Calculated properties

lead manganese iodide PbMn2I6 in C2/m, monoclinic, neutral I-site vacancy (next to 1 Mn and 2 Pb), 36-atom simulation cell, with respect to the elemental phases by MACE-MPA-0+D3(BJ) (machine-learned potential) -> formation energy E_f 2.14 eV
SrS2O6 in R3, sheet, 4 layers by N12-SX -> EA 1.62 eV
YPt2Ge2 in P4/nmm, neutral Ge vacancy (5-fold site), 30-atom cell, from the pure elements by PBEsol -> formation energy E_f 2.23 eV
Mg4La2AuAg intermetallic in Amm2, orthorhombic, (110) surface, 6.0-Å-thick slab by r2SCAN -> work function 3.50 eV
Rb2Pd3S4 in Fddd by PBEsol -> heat of formation -0.78 eV/atom
B3 C2 Nb1 Zr5 in C2/m, monoclinic by vdW-DF2 -> calculated band gap Eg 0.00 eV
cadmium antimonide CdSb2 in P-3m1, trigonal, (0001) surface, 21.9-Å-thick slab by sX-LDA (remark: doubtful: it includes the strain energy of another functional's geometry) -> surface energy σ 1.01 J/m^2
nickel platinum oxide NiPtO3 in R-3, rhombohedral, F atom occupying an O lattice site, on 1 of 24 sublattice sites by PBEsol (remark: not the ground state; doubtful) -> total spin magnetic moment of the cell 15 Bohr magnetons
magnesium iridium germanide MgIrGe in P-62m, hexagonal, (10-10) surface, 17.1-Å-thick slab by r2SCAN -> density of states within about 0.2 eV of the Fermi energy 0.423 states/eV per atom
SrSiO3 in Pm-3m by N12-SX -> calculated largest eigenvalue gap in the neighborhood of the Fermi level 5.287 eV, calculated gap between the highest occupied and lowest unoccupied levels 5.287 eV
cesium rubidium selenide CsRbSe6 in P1, triclinic by PBEsol (remark: doubtful: it relaxed to a cell whose proportions differ from the given one's by over 8%) -> hole effective mass mh* harmonically averaged over directions 1.615 mₑ, excess enthalpy over a mechanical mixture of P-1 CsSe3 and P-1 RbSe3 2.350 meV/atom
Cd4 Hg1 S3 Te2 in Cm, monoclinic, neutral Hg-on-Cd antisite (next to 3 S and 1 Te), 30-atom simulation cell, with respect to the elemental phases by SevenNet-l3i5 (machine-learned potential) -> formation energy E_f 0.90 eV